DFT results

rev-vdW-DF2 run on solid Cr(C13H16)(CO)3 (C13H16 has SMILES C1=CC(Cc2ccccc2)CCC1), molecular crystal, space group P21/c, 4 formula units per primitive cell finished: mean Cr-C bond length = 2.091 Å, shortest intermolecular C-H contact = 2.56 Å, shortest intermolecular O-H contact = 2.37 Å, shortest intermolecular H-H contact = 2.11 Å, shortest intermolecular Cr-C contact = 4.30 Å